Computed values

[LAK on r2SCAN geometries] a-In–Ga–Zn–O with cation ratio In:Ga:Zn = 1:4:1, O atom (of a hydroxyl; neighbours Ga at 1.91 Å (which has 5 O), In at 2.22 Å (5 O), Ga at 2.30 Å (5 O); H at 1.022 Å; 1.02 Å from the defect) at interstitial H (charge +1; as a hydroxyl; nearest metals Ga at 2.3 Å, In at 2.5 Å, In at 2.5 Å, Ga at 2.6 Å and Ga at 2.8 Å) (remark: such values missed their lab check; a learned potential made the glass; the sign means little, as η is near 1): C_Q (e²qQ/h) of ¹⁷O = -3.21 MHz, quadrupolar asymmetry parameter η_Q = 0.98
[HSE06 on r2SCAN geometries] amorphous form of Ga2O3, O atom (bonded to 3 Ga; 3.80 Å from the defect) at interstitial H (charge -1; as H on metal; nearest metals Ga at 1.7 Å, Ga at 1.8 Å, Ga at 2.6 Å, Ga at 2.9 Å and Ga at 3.2 Å) (remark: such values missed their lab check; a learned potential made the glass; usually not the lowest form at this charge; the sign means little, as η is near 1): C_Q (e²qQ/h) of ¹⁷O = -5.16 MHz
[LAK on r2SCAN geometries] amorphous form of In2O3, O atom (bonded to 4 In; 3.52 Å from the defect) at an O vacancy holding one H (charge +1; as H on metal; the missing O was bonded to 4 In; nearest metals In at 2.0 Å, In at 2.4 Å, In at 2.5 Å, In at 2.6 Å and In at 3.4 Å) (remark: such values missed their lab check; a learned potential made the glass): C_Q (e²qQ/h) of ¹⁷O = -1.03 MHz
[LAK on r2SCAN geometries] a-In–Ga–Zn–O with cation ratio In:Ga:Zn = 5:1:6, O atom (neighbours In at 2.03 Å (which has 5 O), In at 2.05 Å (5 O), In at 2.08 Å (5 O); 3.04 Å from the defect) at interstitial H (charge -1; as H on metal; nearest metals Zn at 1.7 Å, Zn at 1.9 Å, In at 2.3 Å, Zn at 2.5 Å and Zn at 3.1 Å) (remark: such values missed their lab check; a learned potential made the glass; usually not the lowest form at this charge; includes a lasting rearrangement of the glass): C_Q (e²qQ/h) of ¹⁷O = 4.10 MHz, quadrupolar asymmetry parameter η_Q = 0.31
[HSE06 on r2SCAN geometries] a-In–Ga–Zn–O with cation ratio In:Ga:Zn = 3:1:2, O atom (bonded to 2 In and 1 Ga; 3.96 Å from the defect) at interstitial H (charge +1; as a hydroxyl; nearest metals Zn at 2.3 Å, Zn at 2.5 Å, Zn at 2.8 Å, Ga at 3.1 Å and Zn at 3.1 Å) (remark: such values missed their lab check; a learned potential made the glass): C_Q (e²qQ/h) of ¹⁷O = 5.02 MHz
[r2SCAN] a-In–Ga–Zn–O with cation ratio In:Ga:Zn = 2:3:1, O atom (bonded to 1 In and 2 Ga; 3.38 Å from the defect) at interstitial H (charge -1; as a hydroxyl; nearest metals Ga at 2.3 Å, In at 2.7 Å, In at 2.8 Å, In at 3.1 Å and Ga at 3.2 Å) (remark: such values missed their lab check; a learned potential made the glass; it may ionize in a larger cell; metals trap two of the electrons, and in HSE06 such forms are almost never as stable as charge +1): C_Q (e²qQ/h) of ¹⁷O = 3.98 MHz, quadrupolar asymmetry parameter η_Q = 0.82
[r2SCAN] amorphous In-Ga oxide (In:Ga = 1:2), O atom (bonded to 1 In and 2 Ga; 3.75 Å from the defect) at interstitial H (charge -1; as a hydroxyl; nearest metals Ga at 2.4 Å, Ga at 2.4 Å, Ga at 2.5 Å, Ga at 2.7 Å and In at 2.9 Å) (remark: such values missed their lab check; a learned potential made the glass; metals trap two of the electrons, and in HSE06 such forms are almost never as stable as charge +1; includes a lasting rearrangement of the glass): C_Q (e²qQ/h) of ¹⁷O = 4.53 MHz, quadrupolar asymmetry parameter η_Q = 0.27
[LAK on r2SCAN geometries] amorphous In-Ga-O with In:Ga = 3:1, O atom (bonded to 4 In; to 3 In without the defect; 3.65 Å from the defect) at an O vacancy (charge +2; the missing O was bonded to 3 In and 1 Ga; nearest metals In at 2.0 Å, In at 2.0 Å, Ga at 2.2 Å, In at 2.6 Å and Ga at 3.7 Å) (remark: such values missed their lab check; a learned potential made the glass; the sign means little, as η is near 1): C_Q (e²qQ/h) of ¹⁷O = 1.60 MHz
[HSE06 on r2SCAN geometries] amorphous In-Ga-Zn oxide (In:Ga:Zn = 1:1:2), O atom (neighbours Ga at 1.93 Å (which has 4 O), Zn at 1.99 Å (3 O), Zn at 2.01 Å (4 O), Zn at 2.03 Å (4 O); 2.59 Å from the defect) at an O vacancy holding one H (charge -1; as H on metal; the missing O was bonded to 2 In and 2 Zn; nearest metals Zn at 1.9 Å, In at 2.1 Å, Zn at 2.7 Å, In at 3.0 Å and Ga at 3.2 Å) (remark: such values missed their lab check; a learned potential made the glass; metals trap two of the electrons, and in HSE06 such forms are almost never as stable as charge +1): C_Q (e²qQ/h) of ¹⁷O = 2.23 MHz, quadrupolar asymmetry parameter η_Q = 0.51
[LAK on r2SCAN geometries] a-In–Ga–Zn–O with cation ratio In:Ga:Zn = 2:1:3, O atom (bonded to 2 In and 2 Zn; 3.21 Å from the defect) at an O vacancy holding one H (charge -1; as H on metal; the missing O was bonded to 1 In and 3 Zn; nearest metals Zn at 2.0 Å, Zn at 2.2 Å, In at 2.2 Å, Zn at 2.4 Å and Zn at 3.2 Å) (remark: such values missed their lab check; a learned potential made the glass; it may ionize in a larger cell; metals trap two of the electrons, and in HSE06 such forms are almost never as stable as charge +1): C_Q (e²qQ/h) of ¹⁷O = 3.79 MHz
[LAK on r2SCAN geometries] amorphous In-Ga-Zn oxide (In:Ga:Zn = 2:1:1), O atom (bonded to 2 In and 1 Ga; 2.95 Å from the defect) at interstitial H (charge -1; as H on metal; nearest metals In at 1.8 Å, In at 2.7 Å, Zn at 2.8 Å, Zn at 2.9 Å and Zn at 3.5 Å) (remark: such values missed their lab check; a learned potential made the glass; usually not the lowest form at this charge): C_Q (e²qQ/h) of ¹⁷O = 5.05 MHz
[LAK on r2SCAN geometries] amorphous Ga-Zn-O with Ga:Zn = 1:5, O atom (bonded to 3 Ga; 3.03 Å from the defect) at an O vacancy holding one H (charge +1; as H on metal; the missing O was bonded to 1 Ga and 3 Zn; nearest metals Ga at 1.8 Å, Zn at 2.1 Å, Zn at 2.6 Å, Zn at 2.8 Å and Ga at 3.2 Å) (remark: such values missed their lab check; a learned potential made the glass): C_Q (e²qQ/h) of ¹⁷O = 4.25 MHz
[LAK on r2SCAN geometries] amorphous In-Ga-O with In:Ga = 2:1, O atom (bonded to 3 In and 1 Ga at 2.08 to 2.25 Å), defect-free, quenched sample 3 (remark: such values missed their lab check; a learned potential made the glass): C_Q (e²qQ/h) of ¹⁷O = 1.40 MHz
[HSE06 on r2SCAN geometries] amorphous In-Zn-O with In:Zn = 5:1, O atom (bonded to 4 In; 3.23 Å from the defect) at two interstitial H from a split H2 (charge 0; as one H on metal and a hydroxyl; the metals nearest to either H are In at 1.8 Å, Zn at 2.3 Å, In at 2.6 Å, In at 2.8 Å and In at 3.2 Å) (remark: such values missed their lab check; a learned potential made the glass): C_Q (e²qQ/h) of ¹⁷O = 3.62 MHz
[LAK on r2SCAN geometries] amorphous Ga-Zn oxide (Ga:Zn = 1:1), O atom (bonded to 1 Ga and 2 Zn; 2.81 Å from the defect) at interstitial H (charge -1; as a hydroxyl; nearest metals Zn at 2.4 Å, Zn at 2.4 Å, Zn at 2.5 Å, Zn at 2.6 Å and Ga at 2.7 Å) (remark: such values missed their lab check; a learned potential made the glass; metals trap two of the electrons; includes a lasting rearrangement of the glass): C_Q (e²qQ/h) of ¹⁷O = 4.61 MHz
[LAK on r2SCAN geometries] amorphous In-Zn-O with In:Zn = 1:2, O atom (bonded to 3 In and 1 Zn at 2.00 to 2.17 Å), defect-free, quenched sample 7 (remark: such values missed their lab check; a learned potential made the glass): C_Q (e²qQ/h) of ¹⁷O = 1.45 MHz
[r2SCAN] a-InGaZnO4 (cooling rate 3 K/ps), O atom (bonded to 2 In and 2 Ga; 3.13 Å from the defect) at interstitial H (charge -1; as H on metal; nearest metals Ga at 1.8 Å, In at 1.9 Å, Ga at 2.6 Å, In at 2.8 Å and Zn at 3.5 Å) (remark: such values missed their lab check; a learned potential made the glass; usually not the lowest form at this charge; includes a lasting rearrangement of the glass): C_Q (e²qQ/h) of ¹⁷O = -2.06 MHz, quadrupolar asymmetry parameter η_Q = 0.26
[r2SCAN] amorphous In-Zn-O with In:Zn = 1:3, O atom (bonded to 4 Zn; 2.82 Å from the defect) at an O vacancy holding one H (charge -1; as H on metal; the missing O was bonded to 1 In and 3 Zn; nearest metals Zn at 1.9 Å, Zn at 2.0 Å, Zn at 2.1 Å, In at 2.2 Å and Zn at 3.1 Å) (remark: such values missed their lab check; a learned potential made the glass; it may ionize in a larger cell; metals trap two of the electrons, and in HSE06 such forms are almost never as stable as charge +1): C_Q (e²qQ/h) of ¹⁷O = 2.09 MHz, quadrupolar asymmetry parameter η_Q = 0.61
[LAK on r2SCAN geometries] a-In–Ga–Zn–O with cation ratio In:Ga:Zn = 1:3:6, O atom (bonded to 1 Ga and 2 Zn; 3.12 Å from the defect) at an O vacancy with one H 2.9 Å away (charge -1; as H on metal; the missing O was bonded to 1 Ga and 3 Zn; the metals nearest to the vacant site are Zn at 1.7 Å, Ga at 1.7 Å, Zn at 1.7 Å, Zn at 2.6 Å and Zn at 2.9 Å) (remark: such values missed their lab check; a learned potential made the glass; metals trap two of the electrons, and in HSE06 such forms are almost never as stable as charge +1): C_Q (e²qQ/h) of ¹⁷O = 4.18 MHz
[LAK on r2SCAN geometries] a-In–Ga–Zn–O with cation ratio In:Ga:Zn = 1:2:1, O atom (bonded to 2 Ga and 1 Zn at 1.85 to 1.89 Å), defect-free, quenched sample 7 (remark: such values missed their lab check; a learned potential made the glass): C_Q (e²qQ/h) of ¹⁷O = 4.79 MHz
[r2SCAN] amorphous In-Ga-O with In:Ga = 1:5, O atom (bonded to 3 Ga; 1.81 Å from the defect) at interstitial H (charge -1; as a hydroxyl; nearest metals Ga at 2.4 Å, Ga at 2.5 Å, Ga at 2.5 Å, Ga at 2.7 Å and Ga at 2.8 Å) (remark: such values missed their lab check; a learned potential made the glass; metals trap two of the electrons, and in HSE06 such forms are almost never as stable as charge +1): C_Q (e²qQ/h) of ¹⁷O = -2.76 MHz, quadrupolar asymmetry parameter η_Q = 0.86
[LAK on r2SCAN geometries] amorphous In-Ga-Zn oxide (In:Ga:Zn = 3:1:1), O atom (bonded to 1 In and 2 Ga; 3.77 Å from the defect) at interstitial H (charge -1; as a hydroxyl; nearest metals Ga at 2.5 Å, In at 2.6 Å, In at 2.7 Å, Zn at 2.8 Å and In at 2.8 Å) (remark: such values missed their lab check; a learned potential made the glass; it may ionize in a larger cell; metals trap two of the electrons, and in HSE06 such forms are almost never as stable as charge +1): C_Q (e²qQ/h) of ¹⁷O = 3.65 MHz
[LAK on r2SCAN geometries] a-In–Ga–Zn–O with cation ratio In:Ga:Zn = 3:2:1, O atom (bonded to 3 In and 1 Ga at 1.85 to 2.52 Å), defect-free, quenched sample 5 (remark: such values missed their lab check; a learned potential made the glass): C_Q (e²qQ/h) of ¹⁷O = 2.90 MHz
[r2SCAN] amorphous Ga-Zn-O with Ga:Zn = 1:2, O atom (neighbours Ga at 1.83 Å (which has 4 O), Zn at 1.91 Å (4 O), Zn at 1.95 Å (4 O); 3.77 Å from the defect) at an O vacancy holding one H (charge -1; as H on metal; the missing O was bonded to 4 Zn; nearest metals Zn at 1.8 Å, Zn at 1.8 Å, Zn at 2.0 Å, Zn at 2.2 Å and Ga at 3.1 Å) (remark: such values missed their lab check; a learned potential made the glass; it may ionize in a larger cell; metals trap two of the electrons, and in HSE06 such forms are almost never as stable as charge +1): C_Q (e²qQ/h) of ¹⁷O = 4.23 MHz, quadrupolar asymmetry parameter η_Q = 0.81